Relaxed structures from a DFT study of these cases:
- a 2-atom Sn cluster on bare RuO2(110)
- a single Sn adatom on bare RuO2(110)
- a 3-atom Sn cluster on bare RuO2(110)
- a 4-atom Sn cluster on bare RuO2(110)
- a 5-atom Sn cluster on bare RuO2(110)
- a 6-atom Sn cluster on bare RuO2(110)

They can include metastable forms and reference structures, such as a clean host or a free molecule. Learned potentials proposed many of the starting structures, and made any amorphous part.

A slab (O72Ru36Sn3, net moment 4.5 μB), relaxed in RPBE with the first 36 atoms held:
111
Lattice="11.253 0 0 -4.1649 10.4539 0 0 0 27.3" pbc="T T F"
O 0 0 2
O 8.684 1.742 2
O 6.114 3.484 2
O 3.544 5.227 2
O 0.975 6.969 2
O -1.595 8.711 2
O 2.367 0.725 3.229
Ru 4.342 0.871 3.229
Ru 9.968 0.871 3.229
O 6.316 1.017 3.229
O -0.202 2.467 3.229
Ru 1.772 2.613 3.229
Ru 7.399 2.613 3.229
O 3.747 2.759 3.229
O 8.481 4.21 3.229
Ru -0.797 4.356 3.229
Ru 4.829 4.356 3.229
O 1.177 4.502 3.229
O 5.912 5.952 3.229
Ru 2.259 6.098 3.229
Ru 7.886 6.098 3.229
O -1.393 6.244 3.229
O 3.342 7.694 3.229
Ru -0.31 7.84 3.229
Ru 5.316 7.84 3.229
O 7.291 7.986 3.229
O 0.772 9.437 3.229
Ru -2.88 9.582 3.229
Ru 2.747 9.582 3.229
O 4.721 9.728 3.229
O 0 0 4.457
O 8.684 1.742 4.457
O 6.114 3.484 4.457
O 3.544 5.227 4.457
O 0.975 6.969 4.457
O -1.595 8.711 4.457
O 4.342 0.871 5.143
O 1.768 2.616 5.145
O 2.751 9.58 5.145
O -0.802 4.359 5.152
O 7.886 6.098 5.15
O 5.321 7.837 5.152
O 1.972 0.141 6.435
O 6.712 1.6 6.435
Ru 3.054 1.744 6.385
O -0.601 1.88 6.449
O 4.142 3.343 6.435
Ru 0.484 3.487 6.39
O 8.084 3.63 6.437
O 1.575 5.09 6.449
Ru 9.147 5.242 6.417
O 5.52 5.368 6.437
O -1.001 6.828 6.437
Ru 6.625 6.953 6.417
O 2.945 7.106 6.449
O 7.689 8.566 6.437
Ru 4.035 8.709 6.39
O 0.377 8.853 6.435
O 5.121 10.315 6.449
Ru 1.465 10.451 6.386
Ru 8.68 1.745 6.473
Ru 6.114 3.484 6.456
Ru 3.549 5.224 6.473
Ru 0.971 6.971 6.473
Ru -1.595 8.711 6.456
Ru -4.161 10.451 6.473
O 4.342 0.871 7.642
O -0.81 4.364 7.644
O 5.329 7.832 7.644
O 1.776 2.611 7.654
O 7.886 6.098 7.696
O 2.744 9.585 7.654
O 8.683 1.744 8.449
O 6.119 3.491 8.415
O 0.973 6.969 8.449
O -1.6 8.704 8.415
O 3.548 5.225 8.451
O -4.162 10.451 8.45
Ru 4.342 0.871 9.527
Ru -0.796 4.355 9.535
Ru 5.316 7.84 9.534
Ru 1.786 2.604 9.557
Ru 2.734 9.591 9.556
O 2.395 0.732 9.718
O 6.289 1.009 9.715
O -0.179 2.493 9.716
O 3.75 2.731 9.718
O 1.162 4.471 9.716
O 3.357 7.724 9.717
O 0.769 9.465 9.715
O 4.699 9.703 9.717
Ru 9.969 0.871 9.769
Ru 7.378 2.626 9.76
O 8.512 4.204 9.776
Ru 4.851 4.341 9.762
O 5.895 5.979 9.778
Ru 2.26 6.098 9.769
O -1.375 6.217 9.776
Ru -0.33 7.855 9.76
O 7.259 7.992 9.778
Ru -2.858 9.567 9.762
Ru 7.885 6.099 9.908
O 0.025 0.021 10.87
O 8.659 1.721 10.871
O 3.534 5.196 10.87
O 0.986 6.999 10.871
O 6.108 3.474 11.207
O -1.588 8.72 11.207
Sn 7.116 4.883 12.313
Sn -2.523 7.262 12.313
Sn 8.101 5.952 14.813

A slab (O72Ru36Sn4, net moment 2 μB), relaxed in PBEsol with the first 36 atoms held:
112
Lattice="11.253 0 0 -4.1649 10.4539 0 0 0 27.3" pbc="T T F"
O 0 0 2
O 8.684 1.742 2
O 6.114 3.484 2
O 3.544 5.227 2
O 0.975 6.969 2
O -1.595 8.711 2
O 2.367 0.725 3.229
Ru 4.342 0.871 3.229
Ru 9.968 0.871 3.229
O 6.316 1.017 3.229
O -0.202 2.467 3.229
Ru 1.772 2.613 3.229
Ru 7.399 2.613 3.229
O 3.747 2.759 3.229
O 8.481 4.21 3.229
Ru -0.797 4.356 3.229
Ru 4.829 4.356 3.229
O 1.177 4.502 3.229
O 5.912 5.952 3.229
Ru 2.259 6.098 3.229
Ru 7.886 6.098 3.229
O -1.393 6.244 3.229
O 3.342 7.694 3.229
Ru -0.31 7.84 3.229
Ru 5.316 7.84 3.229
O 7.291 7.986 3.229
O 0.772 9.437 3.229
Ru -2.88 9.582 3.229
Ru 2.747 9.582 3.229
O 4.721 9.728 3.229
O 0 0 4.457
O 8.684 1.742 4.457
O 6.114 3.484 4.457
O 3.544 5.227 4.457
O 0.975 6.969 4.457
O -1.595 8.711 4.457
O 4.332 0.877 5.11
O 1.755 2.621 5.123
O -0.798 4.35 5.129
O 7.9 6.079 5.123
O 5.323 7.834 5.11
O 2.745 9.582 5.107
Ru 5.618 0 6.315
Ru 3.046 1.75 6.324
Ru 6.616 6.949 6.325
Ru 4.037 8.712 6.311
O 1.97 0.138 6.358
O 6.705 1.605 6.366
Ru 8.675 1.744 6.377
O -0.608 1.879 6.387
O 4.14 3.349 6.389
Ru 0.466 3.491 6.368
Ru 6.11 3.485 6.396
O 8.083 3.623 6.379
O 1.572 5.084 6.38
Ru -2.068 5.214 6.369
Ru 3.541 5.226 6.407
O 5.514 5.361 6.391
O -0.988 6.826 6.383
Ru 0.983 6.961 6.374
O 2.951 7.105 6.368
O 7.692 8.563 6.359
Ru -1.597 8.708 6.384
O 0.374 8.845 6.372
O 5.122 10.316 6.367
Ru -4.158 10.448 6.374
O 4.337 0.875 7.533
O 5.325 7.843 7.521
O 2.745 9.592 7.522
O 1.762 2.617 7.563
O -0.798 4.35 7.644
O 7.92 6.107 7.561
O 8.636 1.748 8.298
O 6.11 3.503 8.332
O 1.011 6.941 8.285
O -1.614 8.751 8.311
O -4.128 10.435 8.289
O 3.522 5.227 8.362
Ru 9.932 0.811 9.422
Ru 4.338 0.906 9.403
Ru 1.816 2.628 9.443
Ru -0.241 7.91 9.441
Ru 5.291 7.856 9.39
Ru 2.736 9.599 9.396
O 6.299 1.014 9.532
O 5.9 6.011 9.541
Ru 7.849 6.185 9.507
O 0.794 9.498 9.472
O 4.686 9.709 9.453
O 2.383 0.751 9.589
Ru 7.372 2.599 9.551
O 3.764 2.772 9.593
O 8.482 4.224 9.615
Ru 4.846 4.397 9.615
Ru 2.245 6.101 9.624
O -1.382 6.293 9.619
O 3.331 7.737 9.557
O 7.254 8.025 9.588
Ru -2.876 9.603 9.572
O -0.176 2.453 9.665
Ru -0.777 4.377 9.658
O 1.167 4.475 9.659
O 3.556 5.261 10.682
O 8.717 1.661 10.773
O -1.516 8.731 10.779
O 7.011 10.444 10.818
O 6.19 3.582 10.92
O 0.918 7.039 10.867
Sn 7.781 4.693 11.713
Sn 10.557 1.674 11.863
Sn -0.988 7.021 11.864
Sn -0.798 4.312 12.902

A slab (O72Ru36Sn4, net moment 3.6 μB), relaxed in PBEsol with the first 36 atoms held:
112
Lattice="11.253 0 0 -4.1649 10.4539 0 0 0 27.3" pbc="T T F"
O 0 0 2
O 8.684 1.742 2
O 6.114 3.484 2
O 3.544 5.227 2
O 0.975 6.969 2
O -1.595 8.711 2
O 2.367 0.725 3.229
Ru 4.342 0.871 3.229
Ru 9.968 0.871 3.229
O 6.316 1.017 3.229
O -0.202 2.467 3.229
Ru 1.772 2.613 3.229
Ru 7.399 2.613 3.229
O 3.747 2.759 3.229
O 8.481 4.21 3.229
Ru -0.797 4.356 3.229
Ru 4.829 4.356 3.229
O 1.177 4.502 3.229
O 5.912 5.952 3.229
Ru 2.259 6.098 3.229
Ru 7.886 6.098 3.229
O -1.393 6.244 3.229
O 3.342 7.694 3.229
Ru -0.31 7.84 3.229
Ru 5.316 7.84 3.229
O 7.291 7.986 3.229
O 0.772 9.437 3.229
Ru -2.88 9.582 3.229
Ru 2.747 9.582 3.229
O 4.721 9.728 3.229
O 0 0 4.457
O 8.684 1.742 4.457
O 6.114 3.484 4.457
O 3.544 5.227 4.457
O 0.975 6.969 4.457
O -1.595 8.711 4.457
O 4.345 0.875 5.107
O 1.763 2.608 5.111
O -0.804 4.353 5.116
O 7.886 6.097 5.116
O 5.328 7.846 5.11
O 2.757 9.587 5.107
Ru 5.632 0 6.313
Ru 3.048 1.747 6.317
Ru 0.473 3.474 6.335
Ru 9.162 5.223 6.338
Ru 6.609 6.96 6.332
O 2.953 7.112 6.349
Ru 4.044 8.719 6.316
O 1.976 0.134 6.374
O 6.713 1.611 6.373
Ru 8.683 1.744 6.398
O -0.601 1.873 6.382
O 4.134 3.356 6.381
Ru 6.104 3.489 6.39
O 8.075 3.624 6.374
O 1.569 5.079 6.364
Ru 3.535 5.234 6.403
O 5.506 5.368 6.375
O -0.99 6.823 6.377
Ru 0.985 6.956 6.367
O 7.702 8.566 6.385
Ru -1.585 8.704 6.399
O 0.383 8.844 6.365
O 5.13 10.32 6.386
Ru -4.154 10.448 6.407
O 4.361 0.887 7.518
O 1.776 2.628 7.539
O -0.813 4.353 7.548
O 5.329 7.854 7.538
O 2.767 9.602 7.534
O 7.888 6.109 7.557
O 8.684 1.753 8.328
O 6.096 3.531 8.311
O 3.51 5.275 8.345
O 1.028 6.952 8.264
O -1.573 8.726 8.33
O -4.126 10.443 8.345
Ru 4.404 0.896 9.384
Ru 5.322 7.884 9.41
Ru 2.792 9.623 9.405
O 2.466 0.718 9.529
Ru 9.985 0.884 9.535
O -0.14 2.469 9.508
Ru 1.886 2.627 9.479
Ru 7.401 2.682 9.525
O 8.512 4.262 9.512
Ru -0.719 4.37 9.502
Ru 7.907 6.149 9.537
Ru -0.184 7.894 9.487
O 0.846 9.5 9.488
O 6.354 1.05 9.551
O 3.81 2.764 9.581
Ru 4.817 4.423 9.565
O 5.921 6.028 9.55
Ru 2.222 6.154 9.646
O -1.337 6.27 9.596
O 3.359 7.768 9.6
O 7.291 8.014 9.621
Ru -2.828 9.591 9.578
O 4.752 9.757 9.561
O 1.198 4.484 9.658
O 3.528 5.266 10.653
O 0.11 0.135 10.84
O 8.739 1.873 10.765
O 6.186 3.657 10.82
O -1.5 8.631 10.783
O 0.885 6.973 10.933
Sn 0.662 1.928 11.724
Sn -1.128 6.777 11.843
Sn 9.41 3.49 11.905
Sn 6.922 5.178 12.05

A slab (O72Ru36Sn4, net moment 3.6 μB), relaxed in PBEsol with the first 36 atoms held:
112
Lattice="11.253 0 0 -4.1649 10.4539 0 0 0 27.3" pbc="T T F"
O 0 0 2
O 8.684 1.742 2
O 6.114 3.484 2
O 3.544 5.227 2
O 0.975 6.969 2
O -1.595 8.711 2
O 2.367 0.725 3.229
Ru 4.342 0.871 3.229
Ru 9.968 0.871 3.229
O 6.316 1.017 3.229
O -0.202 2.467 3.229
Ru 1.772 2.613 3.229
Ru 7.399 2.613 3.229
O 3.747 2.759 3.229
O 8.481 4.21 3.229
Ru -0.797 4.356 3.229
Ru 4.829 4.356 3.229
O 1.177 4.502 3.229
O 5.912 5.952 3.229
Ru 2.259 6.098 3.229
Ru 7.886 6.098 3.229
O -1.393 6.244 3.229
O 3.342 7.694 3.229
Ru -0.31 7.84 3.229
Ru 5.316 7.84 3.229
O 7.291 7.986 3.229
O 0.772 9.437 3.229
Ru -2.88 9.582 3.229
Ru 2.747 9.582 3.229
O 4.721 9.728 3.229
O 0 0 4.457
O 8.684 1.742 4.457
O 6.114 3.484 4.457
O 3.544 5.227 4.457
O 0.975 6.969 4.457
O -1.595 8.711 4.457
O 4.34 0.868 5.108
O 1.774 2.624 5.111
O -0.797 4.364 5.116
O 7.887 6.099 5.116
O 5.315 7.828 5.111
O 2.747 9.572 5.107
Ru 3.05 1.749 6.318
Ru 0.493 3.502 6.334
Ru -2.082 5.237 6.337
Ru 6.613 6.966 6.333
Ru 4.03 8.697 6.318
O 5.118 10.306 6.35
Ru 1.464 10.45 6.314
Ru 11.243 0.007 6.403
O 1.957 0.145 6.381
O 6.723 1.598 6.365
Ru 8.699 1.738 6.367
O -0.594 1.89 6.364
O 4.152 3.342 6.375
Ru 6.125 3.478 6.399
O 8.092 3.623 6.376
O 1.582 5.093 6.382
Ru 3.554 5.22 6.406
O 5.526 5.356 6.385
O -0.999 6.838 6.373
Ru 0.972 6.97 6.397
O 2.944 7.096 6.385
O 7.684 8.58 6.376
Ru -1.603 8.719 6.39
O 0.367 8.849 6.372
O 4.335 0.849 7.519
O 1.761 2.606 7.539
O -0.799 4.373 7.546
O 5.309 7.825 7.54
O 2.736 9.558 7.534
O 7.877 6.093 7.558
O 11.195 0.017 8.346
O 8.721 1.701 8.265
O 6.11 3.461 8.331
O 3.569 5.198 8.345
O 0.965 6.967 8.327
O -1.645 8.714 8.31
Ru 4.343 0.808 9.385
Ru 5.279 7.823 9.412
Ru 2.727 9.529 9.406
O 6.287 0.928 9.49
Ru 1.802 2.508 9.48
Ru 7.398 2.479 9.489
O 3.791 2.675 9.529
Ru -0.78 4.282 9.498
O 1.2 4.448 9.505
Ru 2.255 6.081 9.533
Ru 7.848 6.063 9.539
O -1.428 6.199 9.51
Ru -0.371 7.816 9.524
O 2.388 0.668 9.582
Ru 9.904 0.89 9.647
O 8.48 4.152 9.592
Ru 4.842 4.308 9.577
O 5.887 5.945 9.623
O 3.329 7.659 9.562
O 7.225 7.954 9.552
O 0.757 9.393 9.552
Ru -2.945 9.573 9.565
O 4.66 9.69 9.603
O -0.178 2.459 9.657
O 11.215 0.007 10.654
O 6.226 3.434 10.784
O 3.458 5.079 10.84
O 0.877 6.875 10.763
O -1.725 8.586 10.819
O 8.649 1.831 10.934
Sn 2.001 3.899 11.726
Sn 8.082 3.788 11.838
Sn -0.37 5.652 11.908
Sn -2.862 7.337 12.052

A slab (O72Ru36Sn4, net moment 2.3 μB), relaxed in PBEsol with the first 36 atoms held:
112
Lattice="11.253 0 0 -4.1649 10.4539 0 0 0 27.3" pbc="T T F"
O 0 0 2
O 8.684 1.742 2
O 6.114 3.484 2
O 3.544 5.227 2
O 0.975 6.969 2
O -1.595 8.711 2
O 2.367 0.725 3.229
Ru 4.342 0.871 3.229
Ru 9.968 0.871 3.229
O 6.316 1.017 3.229
O -0.202 2.467 3.229
Ru 1.772 2.613 3.229
Ru 7.399 2.613 3.229
O 3.747 2.759 3.229
O 8.481 4.21 3.229
Ru -0.797 4.356 3.229
Ru 4.829 4.356 3.229
O 1.177 4.502 3.229
O 5.912 5.952 3.229
Ru 2.259 6.098 3.229
Ru 7.886 6.098 3.229
O -1.393 6.244 3.229
O 3.342 7.694 3.229
Ru -0.31 7.84 3.229
Ru 5.316 7.84 3.229
O 7.291 7.986 3.229
O 0.772 9.437 3.229
Ru -2.88 9.582 3.229
Ru 2.747 9.582 3.229
O 4.721 9.728 3.229
O 0 0 4.457
O 8.684 1.742 4.457
O 6.114 3.484 4.457
O 3.544 5.227 4.457
O 0.975 6.969 4.457
O -1.595 8.711 4.457
O 4.343 0.871 5.107
O 1.776 2.615 5.109
O -0.787 4.367 5.107
O 7.893 6.112 5.107
O 5.317 7.845 5.109
O 2.746 9.584 5.107
Ru 5.63 0.005 6.317
Ru 3.057 1.739 6.313
Ru 0.488 3.501 6.316
Ru -2.076 5.235 6.323
Ru 6.617 6.976 6.316
Ru 4.029 8.71 6.313
Ru -0.005 0.012 6.404
O 1.968 0.14 6.382
O 6.719 1.611 6.373
Ru 8.689 1.75 6.386
O -0.602 1.894 6.36
O 4.149 3.348 6.369
Ru 6.119 3.492 6.386
O 8.088 3.629 6.36
O 1.583 5.097 6.394
Ru 3.558 5.226 6.404
O 5.527 5.368 6.36
O -0.99 6.837 6.382
Ru 0.977 6.975 6.407
O 2.946 7.106 6.382
O 7.694 8.584 6.394
Ru -1.591 8.716 6.407
O 0.376 8.853 6.375
O 5.119 10.32 6.369
O 4.345 0.865 7.536
O 1.774 2.604 7.521
O -0.819 4.356 7.526
O 7.894 6.077 7.527
O 5.307 7.838 7.521
O 2.74 9.584 7.536
O -0.024 0.062 8.348
O 8.708 1.753 8.3
O 6.115 3.511 8.3
O 3.611 5.228 8.348
O 0.986 6.983 8.341
O -1.586 8.727 8.341
Ru 4.349 0.863 9.404
Ru 1.828 2.61 9.39
Ru 5.292 7.891 9.39
Ru 2.737 9.586 9.404
O 6.294 0.984 9.492
Ru 7.361 2.556 9.492
Ru -0.74 4.352 9.486
O 1.234 4.475 9.454
Ru 7.861 6.15 9.486
O -1.393 6.242 9.525
O 7.245 8.029 9.455
O 2.398 0.737 9.584
Ru 9.972 0.933 9.627
O -0.131 2.506 9.584
O 3.788 2.737 9.585
O 8.49 4.223 9.647
Ru 4.885 4.382 9.627
O 5.921 6.032 9.584
Ru 2.298 6.087 9.566
O 3.342 7.727 9.584
Ru -0.319 7.827 9.594
O 0.775 9.441 9.59
Ru -2.905 9.615 9.566
O 4.685 9.759 9.585
O 11.243 0.017 10.673
O 3.563 5.223 10.673
O 8.649 1.924 10.898
O 6.296 3.52 10.897
O 0.922 6.816 10.858
O -1.717 8.607 10.859
Sn 8.219 3.823 11.801
Sn 0.055 5.233 11.908
Sn -2.86 7.21 11.906
Sn -1.746 5.723 14.069

A slab (O72Ru36Sn4, net moment 7.3 μB), relaxed in r2SCAN+rVV10 with the first 36 atoms held:
112
Lattice="11.253 0 0 -4.1649 10.4539 0 0 0 27.3" pbc="T T F"
O 0 0 2
O 8.684 1.742 2
O 6.114 3.484 2
O 3.544 5.227 2
O 0.975 6.969 2
O -1.595 8.711 2
O 2.367 0.725 3.229
Ru 4.342 0.871 3.229
Ru 9.968 0.871 3.229
O 6.316 1.017 3.229
O -0.202 2.467 3.229
Ru 1.772 2.613 3.229
Ru 7.399 2.613 3.229
O 3.747 2.759 3.229
O 8.481 4.21 3.229
Ru -0.797 4.356 3.229
Ru 4.829 4.356 3.229
O 1.177 4.502 3.229
O 5.912 5.952 3.229
Ru 2.259 6.098 3.229
Ru 7.886 6.098 3.229
O -1.393 6.244 3.229
O 3.342 7.694 3.229
Ru -0.31 7.84 3.229
Ru 5.316 7.84 3.229
O 7.291 7.986 3.229
O 0.772 9.437 3.229
Ru -2.88 9.582 3.229
Ru 2.747 9.582 3.229
O 4.721 9.728 3.229
O 0 0 4.457
O 8.684 1.742 4.457
O 6.114 3.484 4.457
O 3.544 5.227 4.457
O 0.975 6.969 4.457
O -1.595 8.711 4.457
O 4.338 0.87 5.101
O 1.751 2.604 5.106
O -0.808 4.349 5.111
O 7.883 6.093 5.105
O 5.32 7.836 5.101
O 2.749 9.576 5.1
Ru 3.039 1.743 6.329
Ru 9.155 5.218 6.348
Ru 6.608 6.952 6.341
Ru 4.041 8.711 6.321
Ru 1.46 10.449 6.322
O 1.977 0.135 6.391
O 6.705 1.59 6.369
Ru 8.681 1.736 6.412
O -0.6 1.877 6.406
O 4.124 3.338 6.385
Ru 0.467 3.476 6.354
Ru 6.104 3.478 6.412
O 8.078 3.624 6.39
O 1.562 5.069 6.37
Ru 3.531 5.225 6.421
O 5.509 5.367 6.397
O -0.999 6.811 6.374
Ru 0.979 6.953 6.396
O 2.955 7.114 6.37
O 7.687 8.553 6.374
Ru -1.596 8.698 6.409
O 0.382 8.847 6.387
O 5.12 10.303 6.385
Ru -4.158 10.441 6.427
O 4.356 0.883 7.548
O 1.763 2.623 7.571
O -0.819 4.385 7.59
O 7.897 6.131 7.587
O 5.332 7.846 7.566
O 2.765 9.591 7.559
O 8.672 1.708 8.344
O 6.095 3.466 8.329
O 1.014 6.915 8.303
O -1.596 8.667 8.339
O 3.494 5.232 8.372
O 7.108 10.397 8.374
Ru 4.388 0.844 9.403
Ru 5.327 7.82 9.423
Ru 2.792 9.566 9.413
O 2.448 0.657 9.549
Ru 1.888 2.579 9.491
O 8.492 4.196 9.546
Ru -0.709 4.304 9.524
O 5.911 5.956 9.541
Ru 7.904 6.069 9.549
Ru -0.215 7.872 9.509
O 0.838 9.44 9.486
Ru 9.958 0.826 9.583
O 6.341 0.993 9.636
O -0.15 2.415 9.557
Ru 7.378 2.607 9.566
O 3.809 2.722 9.641
Ru 4.806 4.366 9.596
O 3.361 7.706 9.646
Ru -2.85 9.543 9.632
O 4.746 9.706 9.634
O 1.214 4.447 9.725
Ru 2.249 6.093 9.702
O 7.301 7.962 9.708
O -1.335 6.219 9.794
O 3.544 5.246 10.776
O 0.085 0.106 10.925
O 8.727 1.832 10.857
O 6.173 3.604 10.873
O -1.476 8.629 10.898
O 0.929 6.997 10.968
Sn 0.656 1.897 11.754
Sn 9.368 3.466 11.943
Sn -0.964 6.871 11.955
Sn 6.84 5.138 12.081

A slab (O72Ru36Sn4, net moment 4.4 μB), relaxed in RPBE with the first 36 atoms held:
112
Lattice="11.253 0 0 -4.1649 10.4539 0 0 0 27.3" pbc="T T F"
O 0 0 2
O 8.684 1.742 2
O 6.114 3.484 2
O 3.544 5.227 2
O 0.975 6.969 2
O -1.595 8.711 2
O 2.367 0.725 3.229
Ru 4.342 0.871 3.229
Ru 9.968 0.871 3.229
O 6.316 1.017 3.229
O -0.202 2.467 3.229
Ru 1.772 2.613 3.229
Ru 7.399 2.613 3.229
O 3.747 2.759 3.229
O 8.481 4.21 3.229
Ru -0.797 4.356 3.229
Ru 4.829 4.356 3.229
O 1.177 4.502 3.229
O 5.912 5.952 3.229
Ru 2.259 6.098 3.229
Ru 7.886 6.098 3.229
O -1.393 6.244 3.229
O 3.342 7.694 3.229
Ru -0.31 7.84 3.229
Ru 5.316 7.84 3.229
O 7.291 7.986 3.229
O 0.772 9.437 3.229
Ru -2.88 9.582 3.229
Ru 2.747 9.582 3.229
O 4.721 9.728 3.229
O 0 0 4.457
O 8.684 1.742 4.457
O 6.114 3.484 4.457
O 3.544 5.227 4.457
O 0.975 6.969 4.457
O -1.595 8.711 4.457
O 4.34 0.873 5.146
O 5.327 7.841 5.15
O 2.755 9.585 5.145
O 1.759 2.601 5.151
O -0.807 4.347 5.154
O 7.881 6.091 5.156
O 6.707 1.605 6.437
Ru 3.043 1.745 6.402
O 4.126 3.35 6.449
Ru 0.471 3.47 6.415
O 1.564 5.069 6.418
Ru 9.159 5.219 6.42
O -0.996 6.814 6.431
Ru 0.983 6.952 6.422
Ru 6.611 6.954 6.42
O 2.953 7.113 6.418
Ru 4.044 8.716 6.393
O 0.383 8.844 6.434
Ru 1.464 10.452 6.39
O 1.979 0.128 6.455
Ru 8.679 1.74 6.468
O -0.601 1.871 6.459
Ru 6.1 3.486 6.463
O 8.073 3.624 6.451
Ru 3.529 5.231 6.475
O 5.502 5.367 6.458
O 7.699 8.558 6.452
Ru -1.585 8.696 6.473
O 5.127 10.312 6.451
Ru -4.155 10.442 6.477
O 4.357 0.883 7.643
O 1.772 2.623 7.668
O -0.811 4.357 7.673
O 7.894 6.114 7.688
O 5.326 7.849 7.667
O 2.766 9.6 7.657
O 8.666 1.732 8.439
O 6.077 3.504 8.431
O 0.995 6.928 8.359
O 3.477 5.258 8.468
O -1.576 8.676 8.453
O -4.142 10.414 8.464
Ru 4.378 0.868 9.538
O -0.175 2.447 9.64
Ru 5.303 7.86 9.569
O 0.822 9.465 9.642
Ru 2.771 9.598 9.554
O 2.436 0.697 9.679
Ru 9.978 0.876 9.694
Ru 1.836 2.61 9.668
Ru 7.384 2.658 9.693
O 8.486 4.232 9.676
Ru -0.756 4.338 9.663
Ru 4.787 4.407 9.727
O 5.903 5.999 9.708
Ru 7.887 6.115 9.724
Ru -0.186 7.823 9.672
Ru -2.836 9.562 9.733
O 6.331 1.028 9.762
O 3.783 2.741 9.776
Ru 2.17 6.152 9.821
O 3.337 7.747 9.77
O 7.277 7.992 9.825
O 4.741 9.741 9.775
O 1.164 4.469 9.858
O -1.363 6.229 9.852
O 3.492 5.266 10.847
O 0.106 0.132 11.048
O 8.724 1.849 10.983
O 6.161 3.632 11.034
O -1.466 8.631 11.034
O 0.886 7 11.231
Sn 0.799 1.815 12.089
Sn 9.482 3.369 12.234
Sn -1.06 6.906 12.234
Sn 6.95 5.064 12.378

A slab (O72Ru36Sn4, net moment 9.3 μB), relaxed in r2SCAN+rVV10 with the first 36 atoms held:
112
Lattice="11.253 0 0 -4.1649 10.4539 0 0 0 27.3" pbc="T T F"
O 0 0 2
O 8.684 1.742 2
O 6.114 3.484 2
O 3.544 5.227 2
O 0.975 6.969 2
O -1.595 8.711 2
O 2.367 0.725 3.229
Ru 4.342 0.871 3.229
Ru 9.968 0.871 3.229
O 6.316 1.017 3.229
O -0.202 2.467 3.229
Ru 1.772 2.613 3.229
Ru 7.399 2.613 3.229
O 3.747 2.759 3.229
O 8.481 4.21 3.229
Ru -0.797 4.356 3.229
Ru 4.829 4.356 3.229
O 1.177 4.502 3.229
O 5.912 5.952 3.229
Ru 2.259 6.098 3.229
Ru 7.886 6.098 3.229
O -1.393 6.244 3.229
O 3.342 7.694 3.229
Ru -0.31 7.84 3.229
Ru 5.316 7.84 3.229
O 7.291 7.986 3.229
O 0.772 9.437 3.229
Ru -2.88 9.582 3.229
Ru 2.747 9.582 3.229
O 4.721 9.728 3.229
O 0 0 4.457
O 8.684 1.742 4.457
O 6.114 3.484 4.457
O 3.544 5.227 4.457
O 0.975 6.969 4.457
O -1.595 8.711 4.457
O 4.343 0.876 5.099
O 1.773 2.626 5.104
O -0.791 4.372 5.106
O 7.899 6.11 5.107
O 5.327 7.846 5.104
O 2.751 9.586 5.099
Ru 5.632 0.008 6.323
Ru 3.053 1.744 6.322
Ru 0.48 3.507 6.34
Ru 6.625 6.971 6.34
Ru 4.035 8.708 6.322
Ru -0.004 0.015 6.418
O 1.972 0.152 6.384
O 6.715 1.604 6.383
Ru 8.692 1.752 6.399
O -0.593 1.903 6.359
O 4.143 3.34 6.38
Ru 6.12 3.495 6.399
O 8.095 3.639 6.363
O 1.578 5.09 6.412
Ru -2.074 5.238 6.356
Ru 3.56 5.228 6.418
O 5.532 5.379 6.359
O -0.994 6.831 6.399
Ru 0.979 6.979 6.421
O 2.956 7.115 6.384
O 7.689 8.576 6.412
Ru -1.587 8.72 6.422
O 0.386 8.867 6.37
O 5.114 10.312 6.38
O 4.339 0.866 7.559
O 1.765 2.604 7.557
O -0.831 4.346 7.595
O 7.89 6.063 7.595
O 5.311 7.83 7.557
O 2.743 9.578 7.56
O 8.722 1.78 8.317
O 6.135 3.534 8.317
O 0.993 7.014 8.349
O -1.56 8.745 8.35
O -0.023 0.081 8.367
O 3.629 5.235 8.367
Ru 4.347 0.885 9.413
Ru 1.816 2.625 9.411
Ru 5.311 7.884 9.411
Ru 2.758 9.593 9.412
O 6.31 1.007 9.486
Ru 7.372 2.574 9.512
Ru -0.737 4.377 9.546
O 1.236 4.503 9.482
Ru 7.883 6.162 9.546
O 7.269 8.042 9.482
O 2.393 0.744 9.626
O 3.783 2.755 9.617
Ru 2.31 6.102 9.591
O -1.375 6.27 9.596
O 3.35 7.725 9.626
Ru -0.29 7.87 9.606
Ru -2.895 9.631 9.591
O 4.704 9.761 9.617
Ru 9.972 0.925 9.684
O -0.15 2.513 9.685
Ru 4.879 4.378 9.684
O 5.935 6.017 9.685
O 0.792 9.466 9.664
O 8.5 4.237 9.901
O 11.228 0.017 10.753
O 3.57 5.209 10.752
O 8.623 1.797 10.936
O 6.187 3.448 10.936
O 0.965 6.878 10.89
O -1.676 8.669 10.889
Sn 8.039 3.557 12.002
Sn 0.018 5.412 11.989
Sn -2.687 7.247 11.988
Sn -1.213 6.508 14.303
